Simulation summary

Formula  Space group  Case  Theory  Remark  Result
the gas-phase silylation MoCl5 + SiHCl3 → Mo(SiCl3)Cl4 + HCl  -  -  transition-state theory with Eckart tunneling on ωB97M-V//ωB97X-D3(BJ)  not checked against measurements  base-10 logarithm of the limiting high-pressure rate constant k$_{∞}$ in cm³ molecule⁻¹ s⁻¹ at 100 °C -30.9; base-10 logarithm of the limiting high-pressure rate constant k$_{∞}$ in cm³ molecule⁻¹ s⁻¹ at 200 °C -27.7; base-10 logarithm of the limiting high-pressure rate constant k$_{∞}$ in cm³ molecule⁻¹ s⁻¹ at 300 °C -25.6; base-10 logarithm of the limiting high-pressure rate constant k$_{∞}$ in cm³ molecule⁻¹ s⁻¹ at 400 °C -24.0
adlayer of NH on the Al-terminated (110) surface of Al$_{3}$Ta  -  simulation cell of 1.4 nm² in the surface plane  RPBE//rev-vdW-DF2  not checked against measurements  mean formation energy per adsorbate at 0.7 per nm², against NH$_{3}$(g) and H$_{2}$(g) -0.43 eV; mean formation energy per adsorbate at 2.2 per nm², against NH$_{3}$(g) and H$_{2}$(g) -0.43 eV; mean formation energy per adsorbate at 4.3 per nm², against NH$_{3}$(g) and H$_{2}$(g) -0.32 eV
reaction MoCl(CO)$_{5}$(g) → MoCl(CO)$_{4}$(g) + CO(g)  -  -  ωB97M-V//ωB97X-D3(BJ)  not checked against measurements  dissociation energy at 0 K 1.06 eV
C15 LaOs2  Fd-3m  r2SCAN structure  r2SCAN  -  ρλ at constant λ 10.9 ×10⁻¹⁶ Ω m²
single Ga atom on freestanding pristine monolayer 1T-HfSe$_{2}$  -  -  r2SCAN+rVV10  not checked against measurements; may not be converged  permeation barrier across the sheet, referenced to the landing site 3.56 eV
otherwise H-terminated Ge(111)  -  reaction Br* + H* → HBr(g) (recombinative desorption) at two neighbouring top atoms (Ge-Br and Ge-H), 1.25 nm² slab cell  RPBE//r2SCAN+rVV10  r2SCAN+rVV10 missed its lab check on barriers; no saddle was found  reaction barrier 1.80 eV
Ir(111)-(2×2) with 0.25 ML of O in fcc sites  -  Cl atom (bonded to B) of intact adsorbed BCl3, adsorbed at an areal density of 0.98/nm²  r2SCAN on r2SCAN+rVV10 geometries  partly dissociated, with a bond stretched by over 18%; a bond of the surface opens  Bader charge on Cl in the ground state -0.70 e; atoms-in-molecules (AIM) charge on Cl with the core vacancy present and its charge counted 0.01 e; change in adsorbate Bader electron population from the ground state to the core-hole state (overestimates electron transfer) 0.47
hydroxylated monoclinic HfO2(001), with 7.6 bridging OH per nm²  -  surface Hf atom (bonded to 6 O, and to N of the adsorbate; 0.9 Å below the adsorbate-free surface's top heavy atom) beside the adsorbed product of the step O-H* + O-Hf(NEtMe)3* → (O)2Hf(NEtMe)2* + HNEtMe (earlier: Hf(NEtMe)4 binds at O-H and loses NEtMe as HNEtMe), coverage 0.95 per nm²  r2SCAN ΔSCF on r2SCAN+rVV10 geometries  its lab check passed, but had no case like this; its calibration, in a metal, may not carry over; the product may have lower forms; less sure for a transition metal in a compound  Hf 4f7/2 BE (vs. E$_{vac}$ of the adsorbate-free surface, one-point calibration to experiment) 21.33 eV
gaseous Hf(vinyl)(OMe)3  -  name: trimethoxo(vinyl)hafnium  r2SCAN-D4//ωB97X-D3(BJ)  not checked against measurements; the ion is at best metastable  electron affinity E(optimized neutral) − E(optimized anion) -0.40 eV; vertical detachment energy of the anion 0.63 eV
gaseous ReF6  -  name: rhenium hexafluoride  ωB97M-V without VV10//ωB97X-D3(BJ)  -  dipole moment μ 0.00 D
amorphous Si3N4 with 4.3 NH2 and 4.3 NH per nm²  -  reaction N-H* + HfCpCl3 → N-Hf(C5H5)Cl2* + HCl (HfCpCl3 = trichloro(cyclopentadienyl)hafnium) at a full inhibitor layer of acetic acid (bound by AcOH + NH2* → C2H3O2* + NH3; 4.3 per nm²), 1.16 nm² cell, gas at 10 Pa  transition-state theory on rev-vdW-DF2//r2SCAN+rVV10  not checked against measurements; its edge-sharing tetrahedra may be unusually reactive; one patch of a glass that a learned potential made; the slab has a lower form; with estimated vibrations  log10 of the first-order rate constant for reaction of the adsorbed species, in s⁻¹, at 250 °C -3.3
alpha-quartz SiO2  P3221  Zr on Si's site next to interstitial H, charge +1, atom: Si with 4 O at 1.58 to 1.70 Å, 2.3 Å from the defect  r2SCAN ΔSCF  such values missed their lab check; the frozen core may make Si's shifts 10 to 20% too large  Si 2p core-level shift relative to the perfect crystal 1.39 eV; initial-state term of ΔE$_{B}$(Si 2p) (defective minus perfect crystal) 1.42 eV; final-state relaxation contribution to the Si 2p BE shift from the perfect-lattice value -0.03 eV
bare CoSi$_{2}$(111) slab whose topmost trilayer is Si–Co–Si  -  C atom (bonded to 3 H and C) of intact adsorbed acetic acid, adsorbed at an areal density of 0.91/nm²  RPBE ΔSCF on r2SCAN+rVV10 geometries  its lab check passed, but had no case like this; at best metastable, as a reacted form is lower; the hole is probably overscreened in this small cell; a charge-transfer final state, so the main line may lie higher  C 1s XPS peak position on a Fermi-referenced binding-energy scale calibrated with one measured line 286.15 eV
clean MgO(100) slab  -  surface Mg atom (bonded to 5 O, and to Cl of the adsorbate; level with the adsorbate-free surface's top heavy atom) beside intact adsorbed SiMe3Cl, adsorbed at an areal density of 0.71/nm²  HSE06 ΔSCF on r2SCAN+rVV10 geometries  its lab check passed, but had no case like this; its calibration, in a metal, may not carry over; at best metastable, as a reacted form is lower  Mg 2p3/2 BE (vs. E$_{vac}$ of the adsorbate-free surface, one-point calibration to experiment) 53.80 eV
amorphous InGaZnO4 of low density (5.24 g/cm³)  -  14 O atoms (those within 4 Å of the defect) at an O vacancy holding one H (charge -1; as H on metal; the missing O was bonded to 1 In, 1 Ga and 1 Zn; nearest metals In at 1.5 Å, Ga at 1.7 Å, Zn at 1.9 Å, Zn at 3.4 Å and Zn at 3.4 Å)  r2SCAN  not checked against measurements; a learned potential made the glass; metals trap two of the electrons, and in HSE06 such forms are almost never as stable as charge +1; without the cell's charged background, about 0.2 eV higher per unit of positive charge  mean O 1s binding energy shift in the initial-state approximation, relative to the same atoms without the defect 0.00 eV
isolated Ru adatom on Cu(100) with 25% Ga in the top layer  -  -  r2SCAN+rVV10  the added element's arrangement is assumed  adatom–Ga bond length (shortest) at the most stable site 2.42 angstrom; height above the topmost atom of the clean surface at the most stable adsorption site 1.55 angstrom; atoms-in-molecules (AIM) charge at the lowest-energy site -0.12 e; unsigned Hirshfeld spin moment of the adatom in its ground-state adsorption site 2.03 Bohr magnetons